DFT results

formula; case; method; result
aqueous species TiO(C₂H₃NO₂)(OH)₂²⁻; "distorted square pyramidal, singlet, ligand bound by 1 O on N and 1 carbonyl O; ligand, in any protonation state: acetohydroxamate"; ωB97M-V/SMD//B3LYP-D4 with no outer waters; "intrinsic atomic orbital charge on Ti 1.35 e; intrinsic atomic orbital charge on the acetohydroxamate ligand -1.30 e; intrinsic atomic orbital charge on the oxo ligand -0.91 e; mean intrinsic atomic orbital charge per hydroxide ligand -0.57 e; intrinsic atomic orbital charge on the most positive H 0.377 e"
aqueous species TiO(C₆H₄NO₂)(OH)₃²⁻; "distorted octahedral, singlet, ligand bound by 1 carboxyl O and 1 ring N; ligand, in any protonation state: picolinate"; ωB97M-V/SMD//B3LYP-D4 with no outer waters; "intrinsic atomic orbital charge on Ti 1.34 e; intrinsic atomic orbital charge on the picolinate ligand -0.73 e; intrinsic atomic orbital charge on the oxo ligand -0.84 e; mean intrinsic atomic orbital charge per hydroxide ligand -0.59 e; intrinsic atomic orbital charge on the most positive H 0.375 e"